Calculated properties

Mn4Pt (I4/m, #87) was studied in LDA (remark: not the ground state; doubtful), where its density of states within about 0.4 eV of the Fermi level equals 1.466 states/eV per atom.
h-Al2Ti was studied in PBEsol, where its density of states within about 0.4 eV of the Fermi level equals 0.482 states/eV per atom.
CoIn2 (I4/mcm) was studied in PBEsol, where its density of states within about 0.4 eV of the Fermi level equals 0.727 states/eV per atom, its shear modulus (Hill average) equals 46.84 GPa, its Young's modulus (Hill average) equals 108.5 GPa, its elastic constant C11 equals 135.8 GPa, its elastic constant C12 equals 63.44 GPa and its elastic constant C13 equals 10.86 GPa.
NbSeS (R-3m, #166) ((2+2) SL) was studied in rev-vdW-DF2, where its density of states within about 0.4 eV of the Fermi level equals 0.539 states/eV per atom.
MnCo2 (Fd-3m) was studied in AM05, where its density of states within about 0.4 eV of the Fermi level equals 1.057 states/eV per atom, its spin polarisation near the Fermi level equals -53.22 % and its largest spin moment on one atom equals 3.443 μB.
ordered Ba0.5Sr0.5AuP (I-4m2, #119) ((1+1) SL) was studied in optPBE-vdW, where its density of states within about 0.4 eV of the Fermi level equals 0.282 states/eV per atom.
YbPdPtPb (P4/mmm) (2 + 2 superlattice) was studied in r²SCAN (remark: doubtful: two programs disagree under PBEsol), where its density of states within about 0.4 eV of the Fermi level equals 0.415 states/eV per atom.
Within r2SCAN+rVV10, TaMoCoRh (Pmmm) is found to have a density of states within about 0.4 eV of the Fermi level of 0.816 states/eV per atom.
ZnAgPd2 (P4/mmm, #123) was studied in LDA, where its density of states within about 0.4 eV of the Fermi level equals 0.258 states/eV per atom.
Co2Cu2NiAg (Amm2) (1 + 1 superlattice) was studied in rMS-RPBEl, where its density of states within about 0.4 eV of the Fermi level equals 0.737 states/eV per atom, its spin polarisation near the Fermi level equals -58.67 % and its largest spin moment on one atom equals 1.909 μB.
FeWTa2 (P4/mmm, #123) was studied in HSE12s, where its density of states within about 0.4 eV of the Fermi level equals 0.648 states/eV per atom, its spin polarisation near the Fermi level equals 9.41 % and its largest spin moment on one atom equals 2.897 μB.
Li2ReS3 (R-3c) was studied in r²SCAN, where its density of states within about 0.4 eV of the Fermi level equals 0.462 states/eV per atom.
MoSi2-type ZnTi2 was studied in PBEsol, where its density of states within about 0.4 eV of the Fermi level equals 0.930 states/eV per atom.
LuSe2 (P4/nmm, #129) was studied in r²SCAN, where its density of states within about 0.4 eV of the Fermi level equals 0.133 states/eV per atom.
GaAuCuLaGe (Imm2, #44) ((1+1) SL) was studied in MS2, where its density of states within about 0.4 eV of the Fermi level equals 0.364 states/eV per atom.
Within PBEsol+SOC, ZnCoFeSi (P4/mmm, #123) ((1+1) SL) is found to have a density of states within about 0.4 eV of the Fermi level of 0.976 states/eV per atom.
Within LDA, AgCaBa (Cmcm, #63) is found to have a density of states within about 0.4 eV of the Fermi level of 0.902 states/eV per atom.
NiCoWMo (P4/nmm, #129) ((1+1) SL) was studied in PBEsol, where its density of states within about 0.4 eV of the Fermi level equals 0.872 states/eV per atom, its spin polarisation near the Fermi level equals 3.21 %, its largest spin moment on one atom equals 0.395 μB, its magnetocrystalline anisotropy (positive for an easy axis) equals -0.003 meV/atom, its magnetocrystalline anisotropy per volume (positive for an easy axis) equals -0.039 MJ/m³ and its orbital moment of the most magnetic element equals 0.028 μB.
A15 Mo3Ge was studied in r2SCAN-L, where its density of states within about 0.4 eV of the Fermi level equals 0.515 states/eV per atom.
TiCu3 (Pmmn, #59) was studied in LDA, where its density of states within about 0.4 eV of the Fermi level equals 0.600 states/eV per atom.
Within r2SCAN-L, TiHfGe (P4/nbm, #125) ((2+2) SL) (remark: doubtful: the average over energy may be far from the value at the Fermi level itself, and can even change the other way) is found to have a density of states within about 0.4 eV of the Fermi level of 0.528 states/eV per atom.
Within PBEsol, Mg4NiPdAl2 (P-6m2) (3 + 3 superlattice) (remark: doubtful: the k-mesh, or the interpolation on it, may be too coarse) is found to have a density of states within about 0.4 eV of the Fermi level of 0.335 states/eV per atom.
NiCoPt2Pd2 (P4mm, #99) ((1+1) SL) was studied in LDA (VWN), where its density of states within about 0.4 eV of the Fermi level equals 1.315 states/eV per atom, its spin polarisation near the Fermi level equals -40.29 % and its largest spin moment on one atom equals 2.013 μB.
Within r²SCAN, InCuY2C (P4/mmm, #123) is found to have a density of states within about 0.4 eV of the Fermi level of 0.631 states/eV per atom.